Computed values

| Compound | Space group | System | Theory | Remark | Result |
|---|---|---|---|---|---|
| wurtzite GaN | P63mc | Ge on Ga's site next to In on Ga's site, charge +1, atom: Ge with 4 N at 1.86 to 1.89 Å, part of the defect | PBEsol ΔSCF on r2SCAN geometries | such values missed their lab check | Ge 2p binding energy minus that of germanium substituting for gallium in charge state +1 -0.05 eV |
| VN (vanadium nitride) | P-6m2 | Li impurity, rich limits set by the pure elements or spontaneous vacancies, ignoring other compounds | PBEsol on r2SCAN geometries | not checked against measurements; this route is in doubt | equilibrium E<sub>a</sub> for interstitial diffusion from the ground-state site, V-rich 3.96 eV; equilibrium E<sub>a</sub> for interstitial diffusion from the ground-state site, N-rich 6.72 eV |
| c-Si | - | interstitial ruthenium, net spin 1 μB at charge +1 and 2 μB at charge 0 | HSE06 | from an extrapolated curve; such barriers missed their lab check, and real ones can be far lower | E<sub>b</sub>,p (classical, CC diagram, q = 0 before capture) 0.06 eV |
| rutile SnO<sub>2</sub> | - | interstitial magnesium, charge +2, no free-carrier scattering, 1e20 defects/cm³, averaged over directions | PBEsol (partly with r2SCAN force constants) + T-matrix and Boltzmann transport | the same calculation in r2SCAN missed its lab check on dopants that give free carriers; the defect's scattering is probably a little low | relative reduction in κ<sub>ph</sub> (300 K) 31 %; additional thermal resistivity at 300 K 12 m K/kW |